Formula & System & Functional & Theoretical widest gap near the Fermi level [eV] & Theoretical gap between filled and empty levels [eV] \\
\hline
mullite-type Bi$_{2}$Al$_{4}$O$_{9}$ & S$_\text{O}$ (site 2 of 4), sublattice concentration 1/18 & B3LYP & 4.045 & 4.045 \\